compound & space group & functional & remark & highest zone-center phonon frequency [cm⁻¹] \\
\hline
cubic LiInRh$_4$O$_8$ & F$\bar{4}$3m, no. 216 & r2SCAN & without LO-TO splitting & 626 \\
tetragonal CsPbBr$_3$ & P4/mbm, no. 127 & r2SCAN+rVV10 & has imaginary modes; without LO-TO splitting & 158 \\